First-principles data

Task: estimate the optB88-vdW//rev-vdW-DF2 result for ScI3* + Al* → AlI* + ScI2* on Al3Sc(111) (mixed Al/Sc termination) (remark: the same calculation in rev-vdW-DF2 missed its lab check).
Answer: reaction barrier referenced to the separately adsorbed reactants 0.95 eV

Task: estimate the r²SCAN+rVV10//rev-vdW-DF2 result for the reaction AlH(CH3)2Cl* + NiCl* → Al(CH3)2Cl* + NiHCl* on Al/Ni-terminated NiAl(110) (remark: the same calculation in rev-vdW-DF2 missed its lab check; only an estimate, as no saddle converged; the top lies below the separated reactants or products).
Answer: reaction barrier referenced to the separately adsorbed reactants -0.11 eV